MgAl2 (space group P63/mmc) by DFT-r2SCAN → DOS at EF 0.35 per eV per atom
Ca2RhZn (space group P21/m) by DFT-r2SCAN → DOS at EF 0.36 per eV per atom
NbMn4Ru (space group F-43m) by DFT-r2SCAN → DOS at EF 0.93 per eV per atom
Fe2CoRuSb8 (space group P2/m) by DFT-r2SCAN → DOS at EF 0.13 per eV per atom
Lu6FeSb2 (space group P-62m) by DFT-r2SCAN → DOS at EF 0.56 per eV per atom
La3Os (space group Pnma) by DFT-r2SCAN → DOS at EF 1.11 per eV per atom
BaRhAuP (space group P4/nmm) by DFT-r2SCAN → DOS at EF 0.49 per eV per atom
Y5Ge3S (space group P63/mcm) by DFT-r2SCAN → DOS at EF 0.44 per eV per atom
Ti2AuC (space group Cmcm) by DFT-r2SCAN → DOS at EF 0.66 per eV per atom
Sr2CaLaSe4 (space group P2/m) by r2SCAN+rVV10 → DOS at EF 0.26 per eV per atom
HfZr2 (space group Cmcm) by DFT-r2SCAN → DOS at EF 0.74 per eV per atom
ZrCoZn2 (space group Pmmn) by DFT-r2SCAN → DOS at EF 0.59 per eV per atom
Ba2Pd3As3 (space group Immm) by DFT-r2SCAN → DOS at EF 0.33 per eV per atom
LaPt5 (space group P6/mmm) by DFT-r2SCAN → DOS at EF 0.65 per eV per atom
La2Ni4InGa (space group P-3m1) by DFT-r2SCAN → DOS at EF 0.68 per eV per atom
Ti2AuZn (space group P4/mmm) by DFT-r2SCAN → DOS at EF 0.60 per eV per atom
Ag2InGa2 (space group C2/m) by DFT-r2SCAN → DOS at EF 0.31 per eV per atom
Ta2BSb (space group P63/mmc) by DFT-r2SCAN → DOS at EF 0.27 per eV per atom
TiNb3Sn2B2 (space group P3m1) by DFT-r2SCAN → DOS at EF 0.48 per eV per atom
Ca2MgPd4As3 (space group P-4m2) by DFT-r2SCAN → DOS at EF 0.47 per eV per atom
Zr4NbRu5 (space group P4/mmm) by DFT-r2SCAN → DOS at EF 0.40 per eV per atom
Hf3Au2Al4 (space group C2/m) by DFT-r2SCAN → DOS at EF 0.40 per eV per atom
Mg4ZnIn4 (space group I4/mmm) by DFT-r2SCAN → DOS at EF 0.39 per eV per atom
CaNiRuGa2 (space group I-4m2) by DFT-r2SCAN → DOS at EF 0.25 per eV per atom